First-principles data

LDA predicts that wurtzite Al0.67Sc0.33N with Y on 8.33% of the cation sites ((0001) film at -3% biaxial strain, one quasi-random Al28Sc16Y4N48 cell) (remark: not checked against measurements) has a basal-plane static dielectric constant at fixed strain of 10.42 and a static dielectric constant along c at fixed strain of 13.05.

r2SCAN predicts that wurtzite GaN doped with 33.3% La on the cation sites ((0001) film at 0% biaxial strain, one quasi-random Ga32La16N48 cell) (remark: not checked against measurements) has a basal-plane static dielectric constant at fixed strain of 17.29 and a static dielectric constant along c at fixed strain of 20.06.

PBEsol gives Ca and Si co-doped wurtzite AlN (8.33% and 8.33% of cation sites, respectively) ((0001) film at +2% biaxial strain, one quasi-random Al40Ca4Si4N48 cell) (remark: not checked against measurements) a basal-plane static dielectric constant at fixed strain of 9.37 and a static dielectric constant along c at fixed strain of 11.07.

r2SCAN predicts that wurtzite AlN doped with 16.7% La on the cation sites (stress-free, one quasi-random Al40La8N48 cell) has a basal-plane static dielectric constant at fixed strain of 11.23 and a static dielectric constant along c at fixed strain of 13.20.

r2SCAN gives Ca and Ge co-doped wurtzite AlN (25% and 25% of cation sites, respectively) (stress-free, one quasi-random Al24Ca12Ge12N48 cell) a basal-plane static dielectric constant at fixed strain of 10.35 and a static dielectric constant along c at fixed strain of 11.38.

HSE06 predicts that Li and P co-doped wurtzite AlN (8.33% and 8.33% of cation sites, respectively) (stress-free, one quasi-random Al40Li4P4N48 cell) has a basal-plane static dielectric constant at fixed strain of 8.69 and a static dielectric constant along c at fixed strain of 11.24.

r2SCAN gives wurtzite GaN doped with 41.7% Sc on the cation sites ((0001) film at -1% biaxial strain, one quasi-random Ga28Sc20N48 cell) (remark: not checked against measurements) a basal-plane static dielectric constant at fixed strain of 10.77 and a static dielectric constant along c at fixed strain of 13.08.

HSE06 gives wurtzite AlN with Zn on 25% of the cation sites and Sn on 25% of the cation sites (stress-free, one quasi-random Al24Zn12Sn12N48 cell) a basal-plane static dielectric constant at fixed strain of 9.81 and a static dielectric constant along c at fixed strain of 11.24.

r²SCAN+rVV10 gives wurtzite GaN with Mg on 25% of the cation sites and Sn on 25% of the cation sites (stress-free, one quasi-random Ga24Mg12Sn12N48 cell) (remark: not checked against measurements) a basal-plane static dielectric constant at fixed strain of 10.38 and a static dielectric constant along c at fixed strain of 11.70.

r²SCAN+rVV10 predicts that wurtzite AlN:Hf with 6.25% cation-site substitution and 2.08% of cation sites vacant for charge compensation ((0001) film at -2% biaxial strain, one quasi-random Al44Hf3N48 cell) (remark: not checked against measurements) has a basal-plane static dielectric constant at fixed strain of 8.04 and a static dielectric constant along c at fixed strain of 9.62.

r²SCAN+rVV10 gives wurtzite AlN with Sc on 25% of the cation sites, with the dopants filling adjacent basal planes in turn (stress-free, Al36Sc12N48 cell) a basal-plane static dielectric constant at fixed strain of 9.38 and a static dielectric constant along c at fixed strain of 10.30.

LDA gives wurtzite AlN doped with 8.33% B on the cation sites ((0001) film at -1% biaxial strain, one quasi-random Al44B4N48 cell) (remark: not checked against measurements) a basal-plane static dielectric constant at fixed strain of 8.18 and a static dielectric constant along c at fixed strain of 9.72.